r2SCAN gives monoclinic SrOs3RhB4 in P2 a net magnetization of 0.00 μ_B/atom.
HSE06 predicts that triclinic Rb2Hf3O6(O2) in P-1 has a net magnetization of 0.00 μ_B/atom.
r2SCAN gives hexagonal Sc2BeSi3 in P6/mmm a net magnetization of 0.00 μ_B/atom.
HSE06+D3 gives cubic OsSi in F-43m a net magnetization of 0.00 μ_B/atom.
r2SCAN+rVV10 gives orthorhombic Hg2GeTe4 in Pmn21 a net magnetization of 0.00 μ_B/atom.
r2SCAN+rVV10 predicts that rhombohedral PbSn3O8 in R-3 has a net magnetization of 0.00 μ_B/atom.
r2SCAN gives monoclinic Ag2AuGe2Si3P6 in Cm a net magnetization of 0.00 μ_B/atom.
r2SCAN+rVV10 gives triclinic Ti2O3(TeO3) in P1 a net magnetization of 0.00 μ_B/atom.